compound	space group	system	method	remark	result
Ga4Ca	I4/mmm	-	PBEsol	-	heat of formation -0.4 eV per atom
CaCs4F5	I4/m	-	PBEsol	-	elastic constant C33 41.49 GPa; elastic constant C44 6.77 GPa; ν (Hill average) 0.271; polycrystalline P-wave velocity 2.568 km/s; v_t (polycrystal) 1.440 km/s; Debye temperature (elastic) 157.0 K
HfGeSi2O8(010) surface	Cmm2	thickness t = 9.5 Å	HSE06	-	CBM depth below vacuum 3.7 eV
Al2SrBa2As4(010) surface	C2/m	thickness t = 8.3 Å	r2SCAN+D3(BJ)	doubtful: it includes the strain energy of another functional's geometry	E_surf 1.0 J m-2
NbYN2	Pnma	neutral vacancy on the Nb sublattice (VNb), 32 atoms per supercell, pure elements as reference	HSE06	doubtful: it includes the strain energy of another functional's geometry	formation energy 3.4 eV
SnIrTe4	C2/m	-	PET-MAD-S 1.6 (machine-learned potential)	-	bulk modulus K 42 GPa
Rh3NbTi2	P4/mmm	neutral Rh on the Ti site (RhTi), 24-site supercell	r2SCAN+SOC	-	near-Fermi-level density of states (DOS, window half-width ≈ 0.4 eV) 0.760 states/eV per atom
NbZr4N5	R-3m	-	HSE12	-	near-Fermi-level density of states (DOS, window half-width ≈ 0.4 eV) 0.268 states/eV per atom
CoSc5(100) surface	C2/m	thickness t = 10.1 Å	HSE06	-	work function 3.2 eV
BiTeO4	P1	substitutional Se impurity at the Te site (SeTe) (3-fold site), sublattice concentration 1/8	r2SCAN+D4	-	substitution energy 1.2 eV
Hg3S2Se	Cm	neutral vacancy on the Hg sublattice (VHg) (next to 3 S and 1 Se), 36 atoms per supercell, pure elements as reference	PBEsol	-	formation energy 2.2 eV
PtCoFe2B2(110) surface	Fmm2	thickness t = 7.4 Å	r²SCAN	-	E_surf 2.0 J m-2